{"compound": "hexagonal tricobalt nitride", "system": "C_N center, 1 in 6", "method": "LDA+U", "density of states within about 0.4 eV of the Fermi energy [states/eV per atom]": 0.331, "degree of spin polarisation around EF [%]": 6.73, "cell spin magnetic moment [μ_B]": 25.74, "largest local magnetic moment (spin contribution) [μ_B]": 1.521}
{"compound": "Cu2Ca3O5", "space_group": "Immm", "system": "neutral Vac_Cu center, 50-atom cell", "method": "r2SCAN+rVV10", "density of states within about 0.4 eV of the Fermi energy [states/eV per atom]": 0.167}
{"compound": "GaNiV", "space_group": "I4mm", "system": "neutral Ni_V center, 27-atom cell", "method": "hybrid DFT (HSE06)", "density of states within about 0.4 eV of the Fermi energy [states/eV per atom]": 0.518}
{"compound": "CaC6", "space_group": "P63/mmc", "system": "B_C center, 8.33% B", "method": "MGGAC", "density of states within about 0.4 eV of the Fermi energy [states/eV per atom]": 0.192}